Relaxed structures from a DFT study of W substituting for Si at the (114)[1-10] symmetric tilt grain boundary in C11b MoSi2

They can include metastable forms and reference structures, such as a clean host or a free molecule. Learned potentials proposed many of the starting structures, and made any amorphous part.

A slab (Mo48Si95W, net moment 0.8 μB), relaxed in r2SCAN with the first 24 atoms held:
144
Lattice="6.792 -5.9819 0 6.792 5.9819 0 0 0 35.92" pbc="T T F"
Si 2.052 0.13 16.226
Si 6.58 0.13 16.226
Si 11.108 0.13 16.226
Si 6.548 -2.53 16.537
Si 4.284 3.452 16.537
Si 8.812 3.452 16.537
Mo 6.553 -5.111 17.121
Mo 4.289 0.871 17.121
Mo 8.817 0.871 17.121
Si 4.532 -1.551 17.494
Si 9.06 -1.551 17.494
Si 6.796 4.431 17.494
Si 7.612 -3.339 18.455
Si 5.348 2.643 18.455
Si 9.876 2.643 18.455
Mo 2.321 -0.945 18.718
Mo 6.849 -0.945 18.718
Mo 11.377 -0.945 18.718
Si 2.659 1.523 19.21
Si 7.187 1.523 19.21
Si 11.715 1.523 19.21
Si 4.719 -1.729 19.872
Si 9.247 -1.729 19.872
Si 6.983 4.253 19.872
Si 4.021 -2.664 6.495
Si 8.549 -2.664 6.495
Si 6.285 3.318 6.495
Mo 2.046 0.941 6.883
Mo 6.574 0.941 6.883
Mo 11.102 0.941 6.883
Si 1.989 -1.564 7.262
Si 6.517 -1.564 7.262
Si 11.045 -1.564 7.262
Si 6.567 -4.231 7.659
Si 4.303 1.751 7.659
Si 8.831 1.751 7.659
Mo 4.311 -0.802 8.267
Mo 8.839 -0.802 8.267
Mo 6.575 5.18 8.267
Si 4.335 -3.385 8.798
Si 8.863 -3.385 8.798
Si 6.599 2.597 8.798
Si 2.05 0.056 9.235
Si 6.578 0.056 9.235
Si 11.106 0.056 9.235
Mo 6.578 -2.504 9.715
Mo 4.314 3.478 9.715
Mo 8.842 3.478 9.715
Si 6.58 -5.055 10.209
Si 4.316 0.927 10.209
Si 8.844 0.927 10.209
Si 4.318 -1.641 10.687
Si 8.846 -1.641 10.687
Si 6.582 4.341 10.687
Mo 2.05 1.774 11.224
Mo 6.578 1.774 11.224
Mo 11.106 1.774 11.224
Si 2.052 -0.785 11.707
Si 6.58 -0.785 11.707
Si 11.108 -0.785 11.707
Si 6.58 -3.359 12.182
Si 4.316 2.623 12.182
Si 8.844 2.623 12.182
Mo 4.315 0.063 12.678
Mo 8.843 0.063 12.678
Mo 13.371 0.063 12.678
Si 4.314 -2.508 13.21
Si 8.842 -2.508 13.21
Si 6.578 3.474 13.21
Si 2.051 0.905 13.679
Si 6.579 0.905 13.679
Si 11.107 0.905 13.679
Mo 2.054 -1.634 14.178
Mo 6.582 -1.634 14.179
Mo 11.11 -1.634 14.178
Si 6.581 -4.227 14.678
Si 4.317 1.755 14.678
Si 8.845 1.755 14.678
Si 4.311 -0.773 15.113
Si 8.839 -0.773 15.113
Si 6.575 5.208 15.113
Mo 4.327 -3.341 15.626
Mo 8.855 -3.341 15.626
Mo 6.59 2.641 15.626
Mo 7.045 -5.2 20.291
Mo 4.778 0.782 20.282
Mo 9.311 0.784 20.281
Si 6.971 -2.635 20.779
Si 4.705 3.348 20.778
Si 9.236 3.351 20.785
Si 11.546 -0.051 21.234
Si 2.484 -0.049 21.24
Si 7.015 -0.047 21.234
Mo 4.743 -3.475 21.731
Mo 9.259 -3.475 21.735
Mo 7 2.509 21.73
Si 4.741 -0.907 22.267
Si 9.272 -0.903 22.267
Si 7.009 5.084 22.295
Si 7.002 -4.334 22.728
Si 4.734 1.649 22.706
Si 9.27 1.653 22.71
Mo 2.481 -1.767 23.22
Mo 7.01 -1.774 23.212
Mo 11.541 -1.773 23.207
Si 2.466 0.786 23.747
Si 7.006 0.797 23.719
Si 11.545 0.79 23.733
Si 4.748 -2.631 24.194
Si 9.264 -2.633 24.195
Si 7.014 3.355 24.21
Mo 0.22 -0.066 24.747
Mo 4.73 -0.057 24.681
Mo 9.281 -0.053 24.672
Si 4.737 2.497 25.216
Si 9.277 2.505 25.237
Si 7.01 -3.51 25.259
Si 2.454 -0.913 25.737
Si 7.012 -0.87 25.651
Si 11.547 -0.933 25.66
Mo 2.458 1.631 26.191
Mo 11.545 1.629 26.155
Mo 7.018 1.664 26.165
Si 4.723 -1.762 26.639
Si 9.292 -1.765 26.641
Si 7.008 4.229 26.733
Si 4.795 0.73 27.104
Si 9.242 0.754 27.14
Mo 7.012 -2.395 27.613
Mo 4.692 3.267 27.622
W 6.983 -4.971 27.684
Mo 9.37 3.259 27.713
Si 11.481 -0.251 28.073
Si 2.435 -0.207 28.294
Si 7.018 0.051 28.381
Si 4.946 -3.431 28.617
Si 6.983 2.489 28.599
Si 9.065 -3.468 28.668
Mo 4.772 -0.922 29.007
Mo 9.251 -0.932 28.992
Mo 6.877 4.979 29.098
Si 4.344 1.439 29.37
Si 9.727 1.407 29.505
Si 12.169 0.766 30.216

A slab (Mo48Si95W, net moment 2.3 μB), relaxed in r2SCAN with the first 24 atoms held:
144
Lattice="6.792 -5.9819 0 6.792 5.9819 0 0 0 35.92" pbc="T T F"
Si 2.052 0.13 16.226
Si 6.58 0.13 16.226
Si 11.108 0.13 16.226
Si 6.548 -2.53 16.537
Si 4.284 3.452 16.537
Si 8.812 3.452 16.537
Mo 6.553 -5.111 17.121
Mo 4.289 0.871 17.121
Mo 8.817 0.871 17.121
Si 4.532 -1.551 17.494
Si 9.06 -1.551 17.494
Si 6.796 4.431 17.494
Si 7.612 -3.339 18.455
Si 5.348 2.643 18.455
Si 9.876 2.643 18.455
Mo 2.321 -0.945 18.718
Mo 6.849 -0.945 18.718
Mo 11.377 -0.945 18.718
Si 2.659 1.523 19.21
Si 7.187 1.523 19.21
Si 11.715 1.523 19.21
Si 4.719 -1.729 19.872
Si 9.247 -1.729 19.872
Si 6.983 4.253 19.872
Si 4.023 -2.664 6.495
Si 8.551 -2.664 6.495
Si 6.285 3.318 6.495
Mo 2.047 0.941 6.883
Mo 6.575 0.941 6.883
Mo 11.103 0.941 6.883
Si 1.99 -1.564 7.262
Si 6.518 -1.564 7.262
Si 11.045 -1.564 7.262
Si 6.568 -4.23 7.659
Si 4.304 1.751 7.66
Si 8.832 1.752 7.659
Mo 4.312 -0.801 8.267
Mo 8.84 -0.801 8.267
Mo 6.576 5.181 8.267
Si 4.335 -3.384 8.798
Si 8.863 -3.384 8.798
Si 6.6 2.598 8.798
Si 2.051 0.057 9.235
Si 6.579 0.057 9.235
Si 11.107 0.057 9.235
Mo 6.579 -2.504 9.715
Mo 4.315 3.478 9.715
Mo 8.843 3.478 9.715
Si 6.581 -5.055 10.209
Si 4.317 0.927 10.209
Si 8.845 0.928 10.209
Si 4.318 -1.641 10.687
Si 8.846 -1.641 10.687
Si 6.582 4.341 10.687
Mo 2.051 1.774 11.224
Mo 6.579 1.774 11.224
Mo 11.107 1.774 11.224
Si 2.053 -0.785 11.707
Si 6.581 -0.785 11.707
Si 11.109 -0.785 11.707
Si 6.58 -3.359 12.182
Si 4.316 2.623 12.182
Si 8.844 2.623 12.182
Mo 4.315 0.063 12.678
Mo 8.843 0.063 12.678
Mo 13.371 0.063 12.678
Si 4.315 -2.508 13.21
Si 8.842 -2.508 13.21
Si 6.578 3.474 13.21
Si 2.051 0.905 13.679
Si 6.579 0.905 13.679
Si 11.107 0.905 13.679
Mo 2.054 -1.634 14.178
Mo 6.582 -1.634 14.178
Mo 11.11 -1.634 14.178
Si 6.581 -4.227 14.678
Si 4.317 1.755 14.678
Si 8.845 1.755 14.678
Si 4.312 -0.773 15.113
Si 8.839 -0.773 15.113
Si 6.575 5.209 15.113
Mo 4.327 -3.342 15.626
Mo 8.855 -3.342 15.626
Mo 6.591 2.64 15.627
Mo 7.043 -5.199 20.285
Mo 4.782 0.783 20.286
Mo 9.309 0.784 20.288
Si 6.969 -2.633 20.779
Si 4.708 3.349 20.78
Si 9.234 3.346 20.779
Si 2.487 -0.052 21.228
Si 7.015 -0.045 21.236
Si 11.543 -0.046 21.236
Mo 4.736 -3.473 21.738
Mo 9.265 -3.474 21.728
Mo 7.002 2.51 21.739
Si 4.744 -0.901 22.275
Si 9.271 -0.901 22.271
Si 7.007 5.082 22.277
Si 6.999 -4.331 22.711
Si 9.265 1.646 22.718
Si 4.739 1.651 22.713
Mo 2.484 -1.778 23.214
Mo 7.01 -1.767 23.216
Mo 11.54 -1.768 23.218
Si 2.477 0.772 23.711
Si 7.005 0.79 23.748
Si 11.535 0.787 23.744
Si 4.746 -2.627 24.202
Si 9.273 -2.629 24.183
Si 7.006 3.355 24.205
Mo 0.216 -0.056 24.692
Mo 4.741 -0.059 24.692
Mo 9.273 -0.066 24.698
Si 7.006 -3.475 25.209
Si 4.745 2.503 25.216
Si 9.269 2.502 25.241
Si 2.475 -0.913 25.673
Si 7 -0.892 25.712
Si 11.544 -0.9 25.712
Mo 2.478 1.651 26.14
Mo 6.995 1.658 26.222
Mo 11.546 1.651 26.221
Si 4.735 -1.765 26.696
Si 9.271 -1.799 26.69
Si 7.01 4.217 26.707
Si 9.296 0.744 27.123
Si 7.028 -5.173 27.188
Si 4.718 0.804 27.183
Mo 7.038 -2.623 27.639
Mo 9.268 3.305 27.645
Mo 4.701 3.34 27.66
Si 2.48 -0.203 28.103
Si 6.979 -0.087 28.261
Si 11.554 -0.091 28.264
Si 4.755 -3.372 28.677
Si 6.961 2.627 28.718
W 9.226 -3.708 28.772
Mo 9.275 -0.989 29.023
Mo 4.685 -0.84 29.025
Mo 7.059 5.159 29.023
Si 9.058 1.414 29.422
Si 6.85 -4.361 29.607
Si 4.823 1.584 29.586

A slab (Mo48Si95W, net moment 0.8 μB), relaxed in r2SCAN with the first 24 atoms held:
144
Lattice="6.792 -5.9819 0 6.792 5.9819 0 0 0 35.92" pbc="T T F"
Si 2.052 0.13 16.226
Si 6.58 0.13 16.226
Si 11.108 0.13 16.226
Si 6.548 -2.53 16.537
Si 4.284 3.452 16.537
Si 8.812 3.452 16.537
Mo 6.553 -5.111 17.121
Mo 4.289 0.871 17.121
Mo 8.817 0.871 17.121
Si 4.532 -1.551 17.494
Si 9.06 -1.551 17.494
Si 6.796 4.431 17.494
Si 7.612 -3.339 18.455
Si 5.348 2.643 18.455
Si 9.876 2.643 18.455
Mo 2.321 -0.945 18.718
Mo 6.849 -0.945 18.718
Mo 11.377 -0.945 18.718
Si 2.659 1.523 19.21
Si 7.187 1.523 19.21
Si 11.715 1.523 19.21
Si 4.719 -1.729 19.872
Si 9.247 -1.729 19.872
Si 6.983 4.253 19.872
Si 4.021 -2.664 6.495
Si 8.549 -2.664 6.495
Si 6.285 3.318 6.495
Mo 2.046 0.942 6.883
Mo 6.574 0.941 6.883
Mo 11.102 0.941 6.883
Si 1.989 -1.564 7.262
Si 6.517 -1.564 7.262
Si 11.045 -1.564 7.262
Si 6.566 -4.23 7.66
Si 4.303 1.752 7.659
Si 8.831 1.752 7.659
Mo 4.311 -0.801 8.267
Mo 8.839 -0.801 8.267
Mo 6.575 5.181 8.267
Si 4.335 -3.384 8.798
Si 8.863 -3.384 8.798
Si 6.599 2.598 8.798
Si 2.05 0.057 9.235
Si 6.578 0.057 9.235
Si 11.106 0.057 9.235
Mo 6.578 -2.504 9.715
Mo 4.314 3.478 9.715
Mo 8.842 3.478 9.715
Si 6.58 -5.054 10.209
Si 4.316 0.927 10.209
Si 8.844 0.928 10.209
Si 4.318 -1.641 10.687
Si 8.846 -1.641 10.687
Si 6.582 4.341 10.687
Mo 2.05 1.774 11.224
Mo 6.578 1.774 11.224
Mo 11.106 1.774 11.224
Si 2.052 -0.785 11.707
Si 6.58 -0.785 11.707
Si 11.108 -0.785 11.707
Si 6.58 -3.359 12.182
Si 4.316 2.623 12.182
Si 8.844 2.623 12.182
Mo 4.315 0.063 12.678
Mo 8.843 0.063 12.678
Mo 13.371 0.063 12.678
Si 4.314 -2.508 13.21
Si 8.842 -2.508 13.21
Si 6.578 3.474 13.21
Si 2.051 0.905 13.679
Si 6.579 0.905 13.679
Si 11.107 0.905 13.679
Mo 2.054 -1.634 14.179
Mo 6.582 -1.634 14.179
Mo 11.11 -1.634 14.179
Si 6.581 -4.227 14.678
Si 4.317 1.755 14.678
Si 8.845 1.755 14.678
Si 4.311 -0.773 15.113
Si 8.839 -0.773 15.113
Si 6.575 5.209 15.113
Mo 4.327 -3.341 15.626
Mo 8.854 -3.341 15.626
Mo 6.59 2.64 15.627
Mo 7.045 -5.2 20.286
Mo 4.781 0.784 20.283
Mo 9.309 0.784 20.284
Si 6.97 -2.633 20.783
Si 4.707 3.348 20.782
Si 9.235 3.349 20.782
Si 2.487 -0.048 21.236
Si 7.015 -0.048 21.234
Si 11.543 -0.048 21.236
Mo 4.738 -3.474 21.735
Mo 9.264 -3.475 21.733
Mo 7.002 2.507 21.734
Si 4.742 -0.903 22.273
Si 9.275 -0.904 22.271
Si 7.008 5.079 22.277
Si 7.002 -4.334 22.716
Si 4.736 1.651 22.712
Si 9.267 1.65 22.715
Mo 2.487 -1.771 23.217
Mo 7.012 -1.769 23.213
Mo 11.538 -1.77 23.215
Si 2.475 0.787 23.735
Si 7.007 0.774 23.726
Si 11.538 0.788 23.738
Si 4.742 -2.624 24.201
Si 9.275 -2.627 24.198
Si 7.011 3.359 24.2
Mo 0.216 -0.057 24.696
Mo 4.73 -0.061 24.688
Mo 9.287 -0.065 24.689
Si 7.006 -3.461 25.234
Si 4.757 2.508 25.235
Si 9.262 2.509 25.239
Si 2.467 -0.911 25.722
Si 7.005 -0.888 25.734
Si 11.55 -0.913 25.715
Mo 7.01 1.618 26.141
Mo 2.477 1.65 26.185
Mo 11.538 1.653 26.194
Si 4.73 -1.768 26.683
Si 9.292 -1.788 26.679
Si 7.003 4.203 26.712
Si 7.032 -5.191 27.139
Si 4.683 0.761 27.133
Si 9.327 0.751 27.13
Mo 7.005 -2.546 27.654
Mo 4.777 3.326 27.685
Mo 9.238 3.322 27.687
Si 11.542 -0.076 28.235
Si 2.469 -0.037 28.275
W 7.013 0.261 28.387
Si 9.245 -3.454 28.635
Si 4.697 -3.388 28.634
Mo 4.755 -0.876 29.032
Mo 9.258 -0.921 29.022
Si 7.021 2.725 29.021
Mo 7.005 5.14 29.05
Si 6.731 -4.41 29.456
Si 4.932 1.505 29.53
Si 9.11 1.452 29.537

A slab (Mo48Si95W, net moment 0.4 μB), relaxed in r2SCAN with the first 24 atoms held:
144
Lattice="6.792 -5.9819 0 6.792 5.9819 0 0 0 35.92" pbc="T T F"
Si 2.052 0.13 16.226
Si 6.58 0.13 16.226
Si 11.108 0.13 16.226
Si 6.548 -2.53 16.537
Si 4.284 3.452 16.537
Si 8.812 3.452 16.537
Mo 6.553 -5.111 17.121
Mo 4.289 0.871 17.121
Mo 8.817 0.871 17.121
Si 4.532 -1.551 17.494
Si 9.06 -1.551 17.494
Si 6.796 4.431 17.494
Si 7.612 -3.339 18.455
Si 5.348 2.643 18.455
Si 9.876 2.643 18.455
Mo 2.321 -0.945 18.718
Mo 6.849 -0.945 18.718
Mo 11.377 -0.945 18.718
Si 2.659 1.523 19.21
Si 7.187 1.523 19.21
Si 11.715 1.523 19.21
Si 4.719 -1.729 19.872
Si 9.247 -1.729 19.872
Si 6.983 4.253 19.872
Si 4.059 -2.68 6.529
Si 6.324 3.265 6.498
Mo 2.036 0.924 6.905
Mo 6.591 0.889 6.916
Mo 11.079 0.913 6.908
Si 1.996 -1.509 7.24
Si 6.608 -1.649 7.292
Si 11.037 -1.612 7.276
Si 6.571 -4.213 7.648
Si 4.304 1.744 7.682
Si 8.83 1.742 7.654
Mo 4.34 -0.815 8.266
Mo 8.839 -0.768 8.293
Mo 6.548 5.164 8.258
Si 8.834 -3.305 8.659
Si 4.35 -3.409 8.811
Si 6.592 2.578 8.8
Si 11.106 0.04 9.25
Si 2.054 0.079 9.22
Si 6.575 0.032 9.258
Mo 6.57 -2.515 9.738
Mo 4.324 3.471 9.73
Mo 8.842 3.484 9.701
Si 6.586 -5.055 10.2
Si 4.309 0.929 10.203
Si 8.847 0.913 10.21
Si 8.845 -1.655 10.681
Si 4.317 -1.644 10.688
Si 6.578 4.336 10.685
Mo 2.051 1.773 11.211
Mo 6.585 1.767 11.228
Mo 11.101 1.77 11.23
Si 2.051 -0.787 11.7
Si 6.585 -0.794 11.711
Si 11.105 -0.79 11.708
Si 6.581 -3.365 12.184
Si 4.316 2.618 12.181
Si 8.844 2.623 12.178
Mo 4.316 0.061 12.679
Mo 8.844 0.061 12.687
Mo 13.371 0.061 12.678
Si 4.315 -2.51 13.211
Si 8.842 -2.508 13.205
Si 6.577 3.473 13.209
Si 2.051 0.909 13.667
Si 6.579 0.902 13.681
Si 11.106 0.902 13.681
Mo 2.054 -1.633 14.179
Mo 6.581 -1.637 14.184
Mo 11.111 -1.636 14.182
Si 6.582 -4.228 14.678
Si 4.316 1.754 14.677
Si 8.845 1.756 14.677
Si 4.311 -0.773 15.112
Si 8.84 -0.775 15.114
Si 6.577 5.209 15.112
Mo 4.327 -3.342 15.629
Mo 8.855 -3.342 15.626
Mo 6.591 2.64 15.628
Mo 7.046 -5.201 20.282
Mo 4.781 0.783 20.285
Mo 9.311 0.784 20.285
Si 6.971 -2.632 20.777
Si 4.708 3.35 20.785
Si 9.236 3.35 20.785
Si 2.489 -0.048 21.238
Si 7.016 -0.046 21.235
Si 11.544 -0.049 21.237
Mo 4.74 -3.475 21.733
Mo 9.266 -3.475 21.733
Mo 7.003 2.507 21.734
Si 4.743 -0.902 22.271
Si 9.274 -0.902 22.271
Si 7.009 5.077 22.279
Si 7.003 -4.342 22.696
Si 4.738 1.653 22.715
Si 9.269 1.653 22.715
Mo 2.487 -1.77 23.219
Mo 7.013 -1.769 23.206
Mo 11.54 -1.77 23.219
Si 2.479 0.791 23.745
Si 7.008 0.794 23.737
Si 11.537 0.791 23.745
Si 4.743 -2.62 24.2
Si 9.278 -2.62 24.2
Si 7.011 3.352 24.204
Mo 0.219 -0.066 24.698
Mo 4.74 -0.055 24.692
Mo 9.282 -0.055 24.692
Si 7.009 -3.531 25.134
Si 4.735 2.518 25.247
Si 9.286 2.518 25.247
Si 2.479 -0.894 25.727
Si 7.009 -0.881 25.692
Si 11.539 -0.894 25.726
Mo 2.468 1.654 26.205
Mo 7.01 1.661 26.179
Mo 11.552 1.654 26.205
Si 4.75 -1.785 26.666
Si 9.271 -1.785 26.665
Si 7.01 4.206 26.692
Si 4.755 0.774 27.113
Si 9.264 0.774 27.112
Si 7.01 -5.197 27.197
Mo 7.011 -2.644 27.566
Mo 4.723 3.342 27.679
Mo 9.298 3.341 27.68
Si 2.454 -0.047 28.328
Si 11.566 -0.048 28.329
Si 7.01 0.073 28.379
Si 4.765 -3.454 28.749
Si 9.256 -3.456 28.75
Si 7.012 2.549 28.701
Mo 4.822 -0.936 29.023
Mo 9.198 -0.937 29.023
Mo 7.009 5.038 29.019
Si 4.789 1.46 29.446
Si 9.243 1.456 29.445
Si 7.011 -4.628 29.788
W 7.01 -2.22 29.927

A slab (Mo48Si95W, net moment 3.5 μB), relaxed in r2SCAN with the first 24 atoms held:
144
Lattice="6.792 -5.9819 0 6.792 5.9819 0 0 0 35.92" pbc="T T F"
Si 2.052 0.13 16.226
Si 6.58 0.13 16.226
Si 11.108 0.13 16.226
Si 6.548 -2.53 16.537
Si 4.284 3.452 16.537
Si 8.812 3.452 16.537
Mo 6.553 -5.111 17.121
Mo 4.289 0.871 17.121
Mo 8.817 0.871 17.121
Si 4.532 -1.551 17.494
Si 9.06 -1.551 17.494
Si 6.796 4.431 17.494
Si 7.612 -3.339 18.455
Si 5.348 2.643 18.455
Si 9.876 2.643 18.455
Mo 2.321 -0.945 18.718
Mo 6.849 -0.945 18.718
Mo 11.377 -0.945 18.718
Si 2.659 1.523 19.21
Si 7.187 1.523 19.21
Si 11.715 1.523 19.21
Si 4.719 -1.729 19.872
Si 9.247 -1.729 19.872
Si 6.983 4.253 19.872
W 8.842 -2.514 6.357
Si 4.168 -2.692 6.477
Si 6.739 3.29 6.479
Mo 6.595 0.919 6.889
Mo 11.087 0.919 6.889
Mo 2.051 0.994 6.92
Si 2.052 -1.566 7.235
Si 6.583 -1.615 7.197
Si 11.102 -1.615 7.199
Si 6.575 -4.181 7.577
Si 4.319 1.799 7.581
Si 8.842 1.786 7.653
Mo 4.346 -0.832 8.222
Mo 6.549 5.15 8.223
Mo 8.842 -0.842 8.316
Si 4.34 -3.393 8.796
Si 8.842 -3.383 8.805
Si 6.552 2.588 8.796
Si 6.589 0.049 9.236
Si 11.098 0.049 9.235
Si 2.05 0.057 9.226
Mo 6.581 -2.504 9.719
Mo 4.311 3.478 9.719
Mo 8.842 3.487 9.71
Si 6.583 -5.053 10.196
Si 4.31 0.928 10.197
Si 8.843 0.937 10.22
Si 8.843 -1.662 10.726
Si 4.315 -1.64 10.674
Si 6.578 4.342 10.674
Mo 2.052 1.77 11.228
Mo 6.576 1.774 11.225
Mo 11.111 1.774 11.226
Si 2.051 -0.788 11.704
Si 6.577 -0.784 11.708
Si 11.109 -0.784 11.708
Si 6.578 -3.359 12.18
Si 4.318 2.623 12.181
Si 8.844 2.624 12.18
Mo 4.314 0.063 12.674
Mo 8.843 0.062 12.681
Mo 13.371 0.063 12.674
Si 4.315 -2.506 13.207
Si 8.842 -2.511 13.218
Si 6.577 3.476 13.207
Si 2.05 0.903 13.679
Si 6.578 0.905 13.68
Si 11.106 0.905 13.68
Mo 2.054 -1.634 14.178
Mo 6.582 -1.634 14.18
Mo 11.109 -1.634 14.18
Si 6.581 -4.228 14.677
Si 4.317 1.754 14.677
Si 8.845 1.756 14.679
Si 4.311 -0.773 15.112
Si 8.839 -0.774 15.117
Si 6.575 5.209 15.112
Mo 4.327 -3.341 15.626
Mo 8.854 -3.342 15.628
Mo 6.59 2.641 15.626
Mo 7.046 -5.198 20.284
Mo 4.782 0.784 20.284
Mo 9.309 0.784 20.284
Si 6.971 -2.632 20.782
Si 4.707 3.35 20.782
Si 9.235 3.35 20.782
Si 2.488 -0.047 21.236
Si 7.016 -0.047 21.236
Si 11.544 -0.047 21.236
Mo 4.738 -3.473 21.734
Mo 9.266 -3.473 21.735
Mo 7.002 2.509 21.734
Si 4.746 -0.902 22.273
Si 9.273 -0.902 22.273
Si 7.01 5.08 22.273
Si 7.003 -4.332 22.713
Si 4.739 1.65 22.713
Si 9.267 1.65 22.713
Mo 2.486 -1.769 23.214
Mo 7.014 -1.769 23.214
Mo 11.542 -1.769 23.214
Si 2.48 0.79 23.738
Si 7.008 0.79 23.738
Si 11.536 0.79 23.738
Si 4.748 -2.625 24.2
Si 9.276 -2.625 24.2
Si 7.012 3.357 24.2
Mo 0.217 -0.057 24.69
Mo 4.745 -0.057 24.69
Mo 9.273 -0.057 24.69
Si 7.013 -3.47 25.229
Si 4.749 2.512 25.229
Si 9.277 2.512 25.229
Si 2.482 -0.901 25.708
Si 7.01 -0.901 25.708
Si 11.538 -0.901 25.708
Mo 2.482 1.649 26.193
Mo 7.01 1.649 26.193
Mo 11.538 1.649 26.192
Si 4.745 -1.771 26.679
Si 9.273 -1.771 26.679
Si 7.009 4.211 26.679
Si 7.031 -5.211 27.121
Si 4.767 0.771 27.121
Si 9.295 0.771 27.121
Mo 7.006 -2.631 27.639
Mo 4.742 3.351 27.639
Mo 9.27 3.351 27.639
Si 2.47 -0.079 28.255
Si 6.998 -0.079 28.255
Si 11.526 -0.079 28.255
Si 4.682 -3.392 28.65
Si 9.21 -3.392 28.651
Si 6.946 2.59 28.651
Mo 4.742 -0.885 29.031
Mo 9.27 -0.885 29.031
Mo 7.006 5.097 29.031
Si 6.708 -4.49 29.422
Si 4.444 1.492 29.423
Si 8.972 1.492 29.423
